Crystal	Space group	Theory	Result
Sm2C2Te	C2/c, #15	r²SCAN	D_calc 6.96 g cm⁻³; energy above the convex hull of competing phases -63 meV atom⁻¹; DOS at the Fermi level 0.22 per eV per atom
RbLuZnSe3	Cmcm	r²SCAN	D_calc 5.56 g cm⁻³; energy above the convex hull of competing phases -12 meV atom⁻¹; cohesive energy of the solid 3.96 eV/atom
SrPdSi	P213, #198	r²SCAN	D_calc 5.31 g cm⁻³; energy above the convex hull of competing phases -59 meV atom⁻¹; cohesive energy of the solid 4.33 eV/atom; DOS at the Fermi level 0.20 per eV per atom
K2UO4	I4/mmm, #139	r²SCAN	D_calc 5.08 g cm⁻³; energy above the convex hull of competing phases -65 meV atom⁻¹; cohesive energy of the solid 5.50 eV/atom